Simulation summary

YLuAl6 (P-6m2) by PET-OMat-S (machine-learned potential) => c44 59.35 GPa, Voigt-Reuss-Hill Poisson ratio ν_VRH 0.285, longitudinal sound velocity vl (polycrystalline) 5.057 km/s, transverse sound velocity vt of the polycrystalline aggregate 2.774 km/s, θD from elastic constants 343.2 K
Hg2GeTe4 (I-4, No. 82) by PBEsol => c44 18.74 GPa, Voigt-Reuss-Hill Poisson ratio ν_VRH 0.286, longitudinal sound velocity vl (polycrystalline) 2.688 km/s, transverse sound velocity vt of the polycrystalline aggregate 1.472 km/s, θD from elastic constants 154.2 K